{"compound": "Cs2PdH2", "space_group": "No. 139", "method": "DFT-PBEsol", "static dielectric constant": 10.7}